Computed values

r²SCAN+rVV10 predicts that a free-standing (111) film of 6 cation layers cut from polar orthorhombic (Pca21) HfO2 (polar axis c, with 1 × (OH⁻ added on the positive face and H⁺ added on the negative face), doped with 1 Ti for Hf per 45 Å² cell, dopants in the middle layers) (remark: not checked against measurements; sensitive to the arrangement of H; its sign can depend on which middle layer the dopants took) has a change on doping in the vacuum-level step (polarization's positive face minus polarization's negative face) of -0.06 eV.
r²SCAN+rVV10 gives a free-standing (101) film of 6 cation layers cut from tetragonal (P42/nmc) HfO2 (indexed on a 3.6 × 3.6 × 5.2 Å cell, with 2 H2O taken up on each face, doped with 2 Al for Hf and 1 O vacancy per 45 Å² cell, dopants in the outermost cation layer at the face with the lower vacuum level before doping) (remark: not checked against measurements; includes the doped film's leaving its phase; sensitive to the arrangement of H) a change on doping in the vacuum-level step (face with the higher vacuum level before doping minus face with the lower vacuum level before doping) of 1.90 eV.
PBEsol on r²SCAN+rVV10 geometries predicts that a wurtzite AlN (0001) slab model (space group P63mc, 7 cation layers, no substrate) (2×2 slab, 3 OH⁻ on the positive face and 3 H⁺ on the negative face, 1 Lu on the Al sublattice of the middle layers per 33 Å² cell) (remark: not checked against measurements; sensitive to the arrangement of H; its sign can depend on which middle layer the dopants took) has a change on doping in the vacuum-level step (polarization's positive face minus polarization's negative face) of -0.13 eV.
PBEsol on r²SCAN+rVV10 geometries gives a Pca2_1 ZrO2 (111) slab in vacuum (6 cation layers) (polarization along c, 1 OH⁻ added on the face P points toward and 1 H⁺ on the face it points away from, 1 Sr replacing Zr with 1 O vacancy per 46 Å² cell, dopants in the first cation layer of the face P points away from) (remark: not checked against measurements; includes a lasting rearrangement of the host; sensitive to the arrangement of H) a change on doping in the vacuum-level step (polarization's positive face minus polarization's negative face) of 0.73 eV.
r²SCAN on r²SCAN+rVV10 geometries predicts that a Pca2_1 ZrO2 (001) slab in vacuum (6 cation layers) (polar axis ∥ c, per 1×2 cell of 53 Å²: 2 OH⁻ on the positive face, 2 H⁺ on the negative face, 2 Sc-for-Zr substitutions, 1 O vacancy, with Sc in the surface cation layer at the negative end of the polarization) (remark: not checked against measurements; sensitive to the arrangement of H) has a change on doping in the vacuum-level step (polarization's positive face minus polarization's negative face) of 0.05 eV.
r²SCAN+rVV10 gives a Pca2_1 ZrO2 (111) slab in vacuum (6 cation layers) (P ∥ c, 1 × (OH⁻ at +P, H⁺ at −P), 2 La_Zr + 1 V_O per 46 Å² cell, dopants in the +P surface cation layer) (remark: not checked against measurements; sensitive to the arrangement of H) a change on doping in the vacuum-level step (polarization's positive face minus polarization's negative face) of -1.21 eV.
LDA on r²SCAN+rVV10 geometries predicts that a free-standing (101) film of 6 cation layers cut from tetragonal (P42/nmc) ZrO2 (indexed on a 3.6 × 3.6 × 5.2 Å cell, with 2 H2O taken up on each face, doped with 2 Y for Zr and 1 O vacancy per 45 Å² cell, dopants in the second cation layer) (remark: not checked against measurements; includes a lasting rearrangement of the host; sensitive to the arrangement of H) has a change on doping in the vacuum-level step (face near the dopants minus far face) of -0.63 eV.
LDA on r²SCAN+rVV10 geometries gives a Pca2_1 Hf0.5Zr0.5O2 (100) slab in vacuum (6 cation layers) (polar direction c, Hf and Zr on alternate planes, 1×2 cell, adsorbate-free, 1 Zn on the Hf sublattice with 1 O vacancy per 51 Å² cell, dopants in the innermost layers) (remark: not checked against measurements; the doped film is only metastable; includes a rearrangement of a face; its sign can depend on which middle layer the dopants took) a change on doping in the vacuum-level step (face with the higher vacuum level before doping minus face with the lower vacuum level before doping) of 0.06 eV.
PBEsol on r²SCAN+rVV10 geometries predicts that a Pca2_1 ZrO2 (001) slab in vacuum (6 cation layers) (polar axis [001], (1×2) surface cell of 53 Å² with 2 × (OH⁻ adsorbed on the P+ surface, H⁺ on the P− surface) and 2 Gd_Zr + 1 V_O, dopants at the slab center) (remark: not checked against measurements; the doped film is only metastable; includes a rearrangement of a face; sensitive to the arrangement of H; its sign can depend on which middle layer the dopants took) has a change on doping in the vacuum-level step (polarization's positive face minus polarization's negative face) of -1.32 eV.
r²SCAN on r²SCAN+rVV10 geometries predicts that a Pca2_1 ZrO2 (001) slab in vacuum (6 cation layers) (polar axis along c, 1×2 supercell (53 Å²) with 2 OH⁻ adsorbed on the positive surface and 2 H⁺ on the negative, 1 Ce substituting for Zr in the positive surface's outermost cation layer) (remark: not checked against measurements; sensitive to the arrangement of H) has a change on doping in the vacuum-level step (polarization's positive face minus polarization's negative face) of 0.01 eV.
LDA on r²SCAN+rVV10 geometries gives a Pca2_1 HfO2 (010) slab in vacuum (6 cation layers) (polar axis c, 2×1 cell, bare, doped with 2 N for O and 1 O vacancy per 53 Å² cell, dopants in the middle layers) (remark: not checked against measurements; the doped film is only metastable; includes a rearrangement of a face; its sign can depend on which middle layer the dopants took) a change on doping in the vacuum-level step (face with the higher vacuum level before doping minus face with the lower vacuum level before doping) of 0.00 eV.
LDA on r²SCAN+rVV10 geometries predicts that a T-phase (P42/nmc) HfO2 (101) film with 6 layers of metal ions and vacuum on both sides (indexed on a 3.6 × 3.6 × 5.2 Å cell, with 2 H2O taken up on each face, doped with 2 La for Hf and 1 O vacancy per 45 Å² cell, dopants in the outermost cation layer at the face with the lower vacuum level before doping) (remark: not checked against measurements; includes the doped film's leaving its phase; includes a lasting rearrangement of the host; sensitive to the arrangement of H) has a change on doping in the vacuum-level step (face with the higher vacuum level before doping minus face with the lower vacuum level before doping) of 2.26 eV.
LDA on r²SCAN+rVV10 geometries gives a free-standing (100) film of 6 cation layers cut from polar orthorhombic (Pca21) Hf0.5Zr0.5O2 (polar axis c, Hf and Zr in alternate planes, 1×2 cell, bare, doped with 2 In for Hf and 1 O vacancy per 51 Å² cell, dopants in the middle layers) (remark: not checked against measurements; the doped film is only metastable; includes a rearrangement of a face; its sign can depend on which middle layer the dopants took) a change on doping in the vacuum-level step (face with the higher vacuum level before doping minus face with the lower vacuum level before doping) of -0.33 eV.
r²SCAN on r²SCAN+rVV10 geometries gives a free-standing (111) film of 6 cation layers cut from polar orthorhombic (Pca21) Hf0.5Zr0.5O2 (polar axis c, Hf and Zr in alternate planes, with 1 × (OH⁻ added on the positive face and H⁺ added on the negative face), doped with 2 Y for Hf and 1 O vacancy per 45 Å² cell, dopants in the outermost cation layer at the polarization's negative face) (remark: not checked against measurements; includes a lasting rearrangement of the host; sensitive to the arrangement of H) a change on doping in the vacuum-level step (polarization's positive face minus polarization's negative face) of 0.92 eV.
r²SCAN on r²SCAN+rVV10 geometries gives a Pca2_1 ZrO2 (001) slab in vacuum (6 cation layers) (polar axis ∥ c, per 1×2 cell of 53 Å²: 2 OH⁻ on the positive face, 2 H⁺ on the negative face, 1 Ca-for-Zr substitutions, 1 O vacancy, with Ca in the surface cation layer at the negative end of the polarization) (remark: not checked against measurements; includes a lasting rearrangement of the host; sensitive to the arrangement of H) a change on doping in the vacuum-level step (polarization's positive face minus polarization's negative face) of -0.90 eV.
r²SCAN+rVV10 gives a Pca2_1 ZrO2 (111) slab in vacuum (6 cation layers) (polar axis c, with 1 × (OH⁻ added on the positive face and H⁺ added on the negative face), doped with 1 Si for Zr per 46 Å² cell, dopants in the outermost cation layer at the polarization's positive face) (remark: not checked against measurements; sensitive to the arrangement of H) a change on doping in the vacuum-level step (polarization's positive face minus polarization's negative face) of 0.29 eV.
r²SCAN+rVV10 gives a wurtzite AlN (0001) slab model (space group P63mc, 7 cation layers, no substrate) (p(2×2), +P face capped with 3 OH⁻ and −P face with 3 H⁺, 1 In on Al sites per 33 Å², dopants in the top cation layer of the +P face) (remark: not checked against measurements; sensitive to the arrangement of H) a change on doping in the vacuum-level step (polarization's positive face minus polarization's negative face) of 0.05 eV.
PBEsol on r²SCAN+rVV10 geometries gives a Pca2_1 HfO2 (111) slab in vacuum (6 cation layers) (polar axis c, with 1 × (OH⁻ added on the positive face and H⁺ added on the negative face), doped with 1 Si for Hf per 45 Å² cell, dopants in the outermost cation layer at the polarization's negative face) (remark: not checked against measurements; includes a lasting rearrangement of the host; sensitive to the arrangement of H) a change on doping in the vacuum-level step (polarization's positive face minus polarization's negative face) of -0.87 eV.
LDA on r²SCAN+rVV10 geometries predicts that a free-standing (0001) film of 7 cation layers cut from wurtzite (P63mc) ZnO (2×2 cell, with 2 × (OH⁻ added on the positive face and H⁺ added on the negative face), doped with 1 Mg for Zn per 36 Å² cell, dopants in the outermost cation layer at the polarization's negative face) (remark: not checked against measurements; sensitive to the arrangement of H) has a change on doping in the vacuum-level step (polarization's positive face minus polarization's negative face) of 0.08 eV.